[r²SCAN] IrAl₈ (No. 139), -2.25% biaxial strain in the (110) plane: cell volume per atom = 14.8 Å^3/atom
[r²SCAN] Cd₂HgSe₃ (No. 44): cell volume per atom = 29.2 Å^3/atom